| Formula | Space group | Method | Remark | Result |
|---|---|---|---|---|
| YCo2Ge2 | I4/mmm | HSE06 | - | D(E) averaged from about 0.2 eV below to about 0.2 eV above E_F 0.232 states/eV per atom |
| tetragonal Mg2CdTi | P4/mmm, No. 123 | BEEF-vdW | doubtful: differences from other cells or methods may come from unequal k-meshes, smearings or other settings | K_0 59 GPa |